First-principles data

We ran r²SCAN+rVV10 on the orthorhombic Co3Zr2Si4 (110) surface (Cmce) (7.2 Å film) and found that its workfunction is 4.45 eV.

When the monoclinic Rh2CrTe4 (001) surface (C2/m) (5.9 Å film) is calculated with r2SCAN meta-GGA, the workfunction is 4.88 eV.

We ran vdW-DF on the rhombohedral NiF3 (11-20) surface (R-3) (9.6 Å film) and found that its workfunction is 8.28 eV.

When the (010) surface of Hf2CoAu (P21/m) (6.2 Å film) is calculated with rMS-RPBEl, the workfunction is 3.82 eV.

We ran HSE06 hybrid DFT on the (100) surface of Mo2RuNi (I4/mmm) (5.7 Å film) and found that its workfunction is 4.34 eV.

We ran DFT (PBEsol) on the orthorhombic Ni2PdP (010) surface (Cmcm) (8.3 Å film) and found that its workfunction is 4.84 eV.

When the tetragonal SnCu4Au4 (001) surface (I4/m) (6.5 Å film) is calculated with r2SCAN meta-GGA, the workfunction is 4.68 eV.

We ran HSE06 hybrid DFT on the orthorhombic SnAu (100) surface (Pnma) (4.3 Å film) and found that its workfunction is 4.34 eV.